compound & system & method & Wiberg bond order between the central Si and the leaving P & central Si atomic charge (IAO) [e] & net atomic charge of the leaving P from IAO population analysis [e] \\
\hline
first transition state in the aqueous cleavage of the Si-P bond of SiH2(OH)-PH2 (a cluster model of phosphorus-doped silicon) by water (helped by H3PO4) & 3 further explicit waters, etchant at 1 mol/L, associative path; at this point: 2 H transfers & ωB97M-V/SMD//B3LYP-D4 & 0.85 & 1.06 & 0.11 \\